DFT results

PET-OMat-S (machine-learned potential) predicts that orthorhombic Al<sub>2</sub>B<sub>2</sub>P<sub>3</sub>N (space group Fmm2) has a volume per atom of 13.6 A^3/atom.

GGA-PBE predicts that ThCr2Si2-type LaPd<sub>2</sub>As<sub>2</sub> has a lattice parameter a of 4.351 Å, a unit-cell parameter c of 10.56 Å, a theoretical density of 8.335 g/cc, a mean nearest-neighbour distance of 2.712 Å and a shortest interatomic distance of 2.545 Å.

GGA-PBE gives orthorhombic Zr<sub>3</sub>TaSi<sub>2</sub>Ge<sub>2</sub> (space group Fmmm) a volume per atom of 18.2 A^3/atom.

mBJ predicts that monoclinic Na<sub>3</sub>CuO<sub>2</sub> (space group C2/c) has a computed largest E<sub>g</sub> near the Fermi energy of 2.056 eV and a computed E<sub>gap</sub> (HOMO-LUMO) of 2.056 eV.